Simulation summary

With r²SCAN+rVV10//rev-vdW-DF2, we obtain for TaBr5 adsorbed on Si-terminated TaSi2(10-12) (remark: the same calculation in rev-vdW-DF2 missed its lab check on binding energies; some starts fell apart, so it may be short-lived) a Gibbs adsorption energy within the harmonic approximation at 200 °C and 10 Pa of -0.77 eV, a Gibbs adsorption energy within the harmonic approximation at 300 °C and 10 Pa of -0.48 eV and a Gibbs adsorption energy within the harmonic approximation at 400 °C and 10 Pa of -0.19 eV.
With HSE06+rVV10 on r²SCAN+rVV10 geometries, we obtain for one Sn atom on free-standing monolayer InSe with one Se vacancy in the upper face (remark: the same calculation in r2SCAN+rVV10 missed its lab check) a maximum binding energy over all sites, relative to the free atom (positive = bound) of 3.30 eV, a transition-state energy for penetration relative to the free atom of -0.38 eV, an energy change from an adatom on the pristine sheet to the most stable site of -1.99 eV and an energy at the through-sheet saddle point with respect to an adatom on the defect-free sheet of 0.93 eV.
Calculations on N on O's site in monoclinic ZrO2 in P21/c (charge -1, on the O site with 4 Zr at 2.15 to 2.27 Å, atom: Zr with 6 O at 2.07 to 2.28 Å and 1 N at 2.13 Å, 2.1 Å from the defect) with r2SCAN meta-GGA yield a Zr Bader charge q (ground state) of 2.60 e and a change in Zr Bader charge relative to the perfect crystal of -0.06 e.
Calculations on a Ga atom (bonded to 6 O; to 5 O without the defect; 2.44 Å from the defect) at interstitial H (charge -1; as a hydroxyl; nearest metals Ga at 2.3 Å, Ga at 2.4 Å, Ga at 2.5 Å, In at 2.5 Å and In at 2.8 Å) in amorphous In-Ga-Zn oxide (In:Ga:Zn = 2:3:1) with r2SCAN meta-GGA (remark: not checked against measurements; a learned potential made the glass; it may ionize in a larger cell; metals trap two of the electrons, and in HSE06 such forms are almost never as stable as charge +1; without the cell's charged background, about 0.2 eV higher per unit of positive charge; with the core hole its sign may differ) yield a Ga 1s binding energy shift in the initial-state approximation, relative to the Ga mean in the pristine film of -0.69 eV and a Ga 1s binding energy shift without final-state effects, relative to the same atom in the absence of the defect of -0.24 eV.
Calculations on HCOOH* → COOH* + H* on Mo(110) precovered with 7.1 F/nm² (lateral cell area: 1.12 nm²) with rev-vdW-DF2 (remark: this method missed its lab check on clean surfaces' barriers; the layer rearranges into a higher form than its reference, and a lower one may exist; the barrier may be too high, as the path starts above the reactants' lowest state) yield an E$_{TS}$ − E$_{IS}$, with the adsorbed reactant as initial state of 0.52 eV.
Calculations on interstitial Si in RhSi in Pnma (in an open site, not as a dumbbell, lowest such form found) with RPBE + dilute-defect thermodynamics with r²SCAN vibrations (remark: not checked against measurements) yield a lg c$_d$ at thermal equilibrium, 400 °C, stoichiometric material, c$_d$ per lattice site of -18.8, a log10 of the equilibrium defect site fraction (per lattice site) at 400 °C, 0.2 at.% Rh excess of -27.8 and a log10 of the equilibrium defect site fraction (per lattice site) at 400 °C, 0.2 at.% Si excess of -11.1.
With CCSD(T)//ωB97X-D3(BJ), we obtain for the fragmentation of MgCl into magnesium and chlorine atoms in the vapor phase (remark: not checked against measurements) a bond dissociation energy (BDE) at 0 K of 3.20 eV.
Calculations on a Si atom (in Cl3Si; bonded to 3 Cl, and to 2 O of the surface) of the adsorbed product of the step O-H* + SiCl4 → O-SiCl3* + HCl on hydroxylated monoclinic HfO2(-111), with 2.3 terminal OH and 2.3 bridging OH per nm² (coverage 0.76 per nm²) with PBEsol ΔSCF on r²SCAN+rVV10 geometries (remark: its lab check passed, but had no case like this; the product may have lower forms) yield a Si 2p3/2 core ionization energy (relative to the vacuum level of the surface with no adsorbate, calibrated using one experimental peak) of 107.46 eV.